Calculated properties

[rev-vdW-DF2] Pt(cod) adsorbed on Si-terminated PtSi(011) (axes b < a < c), cod: 1,5-cyclooctadiene (remark: this method missed its lab check): formation energy w.r.t. Pt(s) + CH4(g) + H2(g) = 6.21 eV
[r²SCAN] chlorine substituting for oxygen in amorphous indium gallium oxide with In:Ga = 2:1, at an O site originally bonded to Ga at 1.85 Å, Ga at 1.87 Å, In at 2.30 Å, Fermi level at the conduction band minimum, against ½Cl2 and ½O2 (remark: a learned potential made the glass; not checked against measurements; one site in one model; may include the glass's own relaxation): E_form, charge state +1 = 1.23 eV
[optB88-vdW//rev-vdW-DF2] Mo(CH2CHCH2)Cp adsorbed on Mo(111) (remark: the same calculation in rev-vdW-DF2 missed its lab check): formation energy w.r.t. Mo(s) + CH4(g) + H2(g) = 5.56 eV
[HISS] interstitial oxygen in amorphous indium gallium zinc oxide (In:Ga:Zn = 1:2:1), at a site where it rests at charge 0 as a peroxide ion, with O bonded to Ga at 1.89 Å, Zn at 2.09 Å, and O bonded to Zn at 2.03 Å, In at 2.16 Å, Fermi level at the conduction band minimum, against ½O2 (remark: a learned potential made the glass; not checked against measurements, and a related check on crystals missed; one site in one model): E_form, charge state 0 = 0.77 eV, E_form, charge state -2 = -2.22 eV
[r²SCAN+rVV10//rev-vdW-DF2] SiCl3 adsorbed on Ir(111) (remark: the same calculation in rev-vdW-DF2 missed its lab check): formation energy referenced to gas-phase HCl, SiH4 and H2 = -4.62 eV
[r²SCAN] Ge vacancy near the SiO2/Si0.75Ge0.25(001) interface (Si0.75Ge0.25 strained to Si), 6.3 Å into the Si0.75Ge0.25 from interface 1, at a site bonded to 1 Ge + 3 Si, Fermi level at the VBM of Si0.75Ge0.25, against Ge (remark: one site in one model; a nearby site is lower; a lower state of another sort isn't counted; not converged with the cell's size; not checked against measurements): E_form(q = -2) = 4.45 eV
[HSE06 (relaxed in HSE06)] O interstitial in amorphous InGaZnO4, at a site where it rests at charge 0 as a peroxide ion, with O bonded to Zn at 1.94 Å, In at 2.19 Å, and O bonded to In at 2.16 Å, In at 2.20 Å, In at 2.30 Å, Fermi level at the conduction band minimum, against ½O2 (remark: a learned potential made the glass; not checked against measurements, and a related check on crystals missed; one site in one model): E_form, charge state 0 = 0.74 eV, E_form, charge state -1 = 0.27 eV, E_form, charge state -2 = -0.75 eV
[HSE06] substitutional N at the O site in a-InGaZnO with In:Ga:Zn = 1:3:2, at an O site originally bonded to Ga at 1.89 Å, Zn at 1.99 Å, Zn at 1.99 Å, Zn at 2.00 Å, Fermi level at the conduction band minimum, against ½N2 and ½O2 (remark: a learned potential made the glass; not checked against measurements, and a related check on crystals missed; one site in one model): E_form, charge state +1 = 5.73 eV, E_form, charge state -1 = 3.87 eV
[r²SCAN+rVV10//rev-vdW-DF2] boron adatom on the (111) face of Al3Sc with both aluminum and scandium in the terminating layer (remark: the same calculation in rev-vdW-DF2 missed its lab check; the surface itself rearranges; an adsorbed atom has sunk below the surface): formation energy referenced to gas-phase BH3 and H2 = -0.30 eV
[rev-vdW-DF2] SiCl2CH2CHCH2 adsorbed on Co/Si-terminated CoSi(100) (remark: this method missed its lab check): formation energy referenced to gas-phase CH4, SiH4, HCl and H2 = -1.10 eV
[RPBE//rev-vdW-DF2] CH2NCH/HfN(100) with mixed Hf/N termination (remark: the same calculation in rev-vdW-DF2 missed its lab check; the program warned about an electronic state): formation energy referenced to gas-phase CH4, NH3 and H2 = 3.48 eV
[RPBE//rev-vdW-DF2] cyclo[CCCCHCHCH] ring on Si-terminated WSi2(112) (tetragonal phase) (remark: the same calculation in rev-vdW-DF2 missed its lab check): formation energy referenced to gas-phase CH4 and H2 = 8.14 eV
[r²SCAN+rVV10//rev-vdW-DF2] surface-bound CHNH on silicon-terminated NbSi2(10-12) (remark: the same calculation in rev-vdW-DF2 missed its lab check): formation energy referenced to gas-phase CH4, NH3 and H2 = 1.09 eV
[rev-vdW-DF2] Ni(CH2CHCH)Cp adsorbed on Ni/Si-terminated NiSi(111) (remark: this method missed its lab check): formation energy w.r.t. Ni(s) + CH4(g) + H2(g) = 6.89 eV
[rev-vdW-DF2] surface-bound TaI on aluminum-terminated Al3Ta(110) (remark: this method missed its lab check): formation energy w.r.t. Ta(s) + HI(g) + H2(g) = -0.24 eV
[RPBE//rev-vdW-DF2] Cp adsorbed on Si-terminated NiSi2(111) (remark: the same calculation in rev-vdW-DF2 missed its lab check): formation energy referenced to gas-phase CH4 and H2 = 6.52 eV
[r²SCAN+rVV10//rev-vdW-DF2] CHCHN/NiAl(110) with mixed Al/Ni termination (remark: the same calculation in rev-vdW-DF2 missed its lab check): formation energy referenced to gas-phase CH4, NH3 and H2 = 3.04 eV
[r²SCAN+rVV10//rev-vdW-DF2] Ru(10-15) with adsorbed CH3C(C)O (remark: the same calculation in rev-vdW-DF2 missed its lab check): formation energy referenced to gas-phase CH4, H2O and H2 = 1.84 eV
[DD-PBE0] peroxy linkage formed by self-trapped holes (charge state +2) in an amorphous oxide of Ga and Zn in the atomic ratio 1:5, on atoms within a few Å of an O site at the top of the valence band, originally bonded to Zn at 1.93 Å, Zn at 2.01 Å, Zn at 2.04 Å, Zn at 2.08 Å, Fermi level at the conduction band minimum, against the perfect film (remark: a learned potential made the glass; not checked against measurements, and a related check on crystals missed; one site in one model): E_form, charge state +2 = 4.90 eV
[optB88-vdW//rev-vdW-DF2] Ni(111) with adsorbed Ni(CH2CHCH2)(CH2CHCH) (remark: the same calculation in rev-vdW-DF2 missed its lab check): formation energy w.r.t. Ni(s) + CH4(g) + H2(g) = 5.34 eV
[RPBE//rev-vdW-DF2] adsorbed SiH3 on the silicon-terminated (111) surface of C54-phase TiSi2 already bearing 17.6 titanium adatoms per square nanometer, 1.36 nm² cell (remark: the same calculation in rev-vdW-DF2 missed its lab check on clean surfaces; the program warned about an electronic state; an adsorbed state may be short-lived): formation energy referenced to gas-phase SiH4 and H2 = -1.54 eV, change in adsorbate binding energy from the clean surface (positive = weakened, negative = strengthened) = -1.57 eV
[r²SCAN] an N vacancy near the interface of Si3N4 on the polar faces of GaN, 5.5 Å into the amorphous Si3N4 from interface 1, the Ga face, (0001), of GaN against Si3N4, at a site bonded to 3 Si, Fermi level at the VBM of GaN, against N2 molecules (remark: one site in one model; not checked against measurements): E_form(q = +1) = 0.35 eV
[RPBE//rev-vdW-DF2] Rh(211) with adsorbed CHCH2CHC (remark: the same calculation in rev-vdW-DF2 missed its lab check): formation energy referenced to gas-phase CH4 and H2 = 4.81 eV
[HISS] O vacancy near the interface of SiO2 on polar 4H-SiC surfaces, 0.7 Å into the amorphous SiO2 from interface 2, the C face, (000-1), of 4H-SiC against SiO2, at a site bonded to 1 C + 1 Si, Fermi level at the VBM of 4H-SiC, against O2 molecules (remark: one site in one model; the defect moves or rebonds away from this site; not checked against measurements): E_form(q = -2) = 11.48 eV
[DD-PBE0] interstitial fluorine in amorphous indium gallium zinc oxide (In:Ga:Zn = 3:1:2), at a site where it rests at charge -1 as a fluoride ion, with F bonded to In at 2.09 Å, In at 2.30 Å, In at 2.56 Å, Fermi level at the conduction band minimum, against ½F2 (remark: a learned potential made the glass; not checked against measurements; one site in one model): E_form, charge state -1 = -3.06 eV
[RPBE//rev-vdW-DF2] Al(CH3CH(CH2)CH3)Cp adsorbed on Al-terminated γ-TiAl(110) (remark: the same calculation in rev-vdW-DF2 missed its lab check): formation energy w.r.t. Al(s) + CH4(g) + H2(g) = 9.54 eV
[r²SCAN+rVV10//rev-vdW-DF2] Si-terminated HfSi(210) (lattice constants b < c < a) with adsorbed CHNH2 (remark: the same calculation in rev-vdW-DF2 missed its lab check): formation energy referenced to gas-phase CH4, NH3 and H2 = 0.62 eV
[optB88-vdW//rev-vdW-DF2] dmap adsorbed on Al-terminated θ-CuAl2(001) precovered with 2.7 dmap per nm², 1.83 nm² cell, dmap: 1-dimethylamino-2-propoxide (remark: the same calculation in rev-vdW-DF2 missed its lab check on clean surfaces; the surface itself rearranges; the layer rearranges into a higher form than its reference, and a lower one may exist; the search may have missed a lower arrangement of the layer): formation energy referenced to gas-phase CH4, H2O, NH3 and H2 = 3.87 eV
[rev-vdW-DF2] Co(0001) with adsorbed CH3O (remark: this method missed its lab check): formation energy referenced to gas-phase CH4, H2O and H2 = 0.34 eV
[rev-vdW-DF2] Al(C2H5)Cl/IrAl(110) with mixed Al/Ir termination (remark: this method missed its lab check): formation energy relative to Al(s), CH4(g), HCl(g) and H2(g) = -1.71 eV
[RPBE//rev-vdW-DF2] cyclo[CCHCH2CHCHCHCHCH] adsorbed on Si-terminated IrSi(011) (axes b < a < c) (remark: the same calculation in rev-vdW-DF2 missed its lab check): formation energy referenced to gas-phase CH4 and H2 = 11.18 eV
[optB88-vdW//rev-vdW-DF2] boron adatom on the (110) surface of tungsten (remark: the same calculation in rev-vdW-DF2 missed its lab check): formation energy referenced to gas-phase BH3 and H2 = -1.05 eV